Simulation summary

Formula; Case; Functional; Remark; Result
SiHCH₃* dissociation to SiCH₃* + H* at the (110) surface of molybdenum; -; non-spin-polarized r²SCAN+rVV10//rev-vdW-DF2; "the same calculation in rev-vdW-DF2 missed its lab check; these minima needn't be the lowest"; "forward barrier height from the neighboring reactant-side minimum to the saddle point 0.146 eV; reverse reaction barrier, Eb,rev, from the minimum reached by downhill relaxation from the TS to the product side 0.479 eV"
interstitial H in amorphous InGaZnO4 of low density (5.53 g/cm³); mean over 6 sites with 2 In around the site; HSE06; "a learned potential made the glass; not checked against measurements; in r2SCAN it would probably ionise first at some sites"; ΔE‡ of the lowest-barrier H hop among metals, defect charge -1 0.96 eV
2-atom Mo cluster on clean beta-phase Si₃N₄(0001); no reaction with the surface; r²SCAN+rVV10; "this method missed its lab check; an atom lies within the surface; the surface is metastable, as it has a lower form; the flat form isn't level"; energy of the heaped or upright form less the flat-lying form -0.25 eV
H-terminated 4H-SiC(0001) with bilayer steps; "reaction Al(CH3)3(g) + H* → Al(CH3)2* + CH4(g) (exchange with a surface group; the two bonds swap partners) at a surface C atom at a step's edge, in-plane supercell area 2.62 nm²"; r²SCAN+rVV10; -; "transition-state interatomic distance of the Al–C bond made in the reaction 3.31 Å; transition-state interatomic distance of the C–H bond made in the reaction 1.28 Å; d(Al–C) at the TS (bond cleaved) 2.16 Å; d(C–H) at the TS (bond cleaved) 1.68 Å; lower bound on the size of the imaginary frequency along the reaction coordinate at the TS 865 cm⁻¹"
freestanding (001)-oriented HfO₂ thin film 7 cation layers thick, cut from the ferroelectric orthorhombic Pca2_1 phase; polar axis: c, adsorbates: none, face labels: as-cut polarization; r²SCAN+rVV10; "not checked against measurements; the film left that phase as it relaxed, and what it became depends on the search"; "mean M–(μ_2-O) bond distance on the face with negative bound charge 2.01 Å; average Bader charge of O bonded to 2 cations at the negative polar face -1.27 e; mean M–(μ_3-O) bond distance on the face with negative bound charge 2.08 Å; average Bader charge of O bonded to 3 cations at the negative polar face -1.31 e"
the reaction CHC* → CH* + C* on Al/Sc-terminated Al3Sc(111) precovered with 13.8 N per nm²; 1.16 nm² cell; rev-vdW-DF2; "this method missed its lab check on clean surfaces' barriers; the layer has a lower arrangement that the search missed; the barrier may be too high, as the path starts above the reactants' lowest state; the surface itself rearranges; counts from the reactant's rearranged layer; the top may be too high, as its layer is in a higher form than the reactant's; the layer is metastable"; ΔΔE_TS (covered − clean, each vs. gas phase) 1.79 eV
surface reaction cyclo[C(CHCH₃)CHCHCHCH](ads) → cyclo[C(CHCH₂)CHCHCHCH](ads) + H(ads) on Rh(111); -; RPBE//rev-vdW-DF2; -; "barrier height from the adsorbed reactant to the transition state 0.75 eV; transition-state energy referenced to the vapor-phase reactant -0.90 eV"
methylated a-SiO₂ representing SiOCH, with surface densities of 2.8 nm⁻² for Si-CH₃ and 1.4 nm⁻² for OH; "reaction [C8H17O3P]H* + Ru(EtCp)2 → [C8H17O3P]Ru(EtCp)* + EtCpH (Ru(EtCp)2 = bis(ethylcyclopentadienyl)ruthenium) at a full inhibitor layer of octylphosphonic acid (bound by OctPO3H2 + OH* → PC8H18O3* + H2O; 0.7 per nm²), 1.45 nm² slab cell, gas phase at 10 Pa"; transition-state theory on optB88-vdW//r²SCAN+rVV10; "not checked against measurements; one patch of a glass that a learned potential made; the separated products may be too high; the slab may have a lower form; with estimated vibrations"; "Ea for desorption of the gaseous product (Arrhenius, 250 °C) 1.78 eV; log10 of the rate coefficient for desorption of the gaseous product in s⁻¹ at 250 °C 2.1"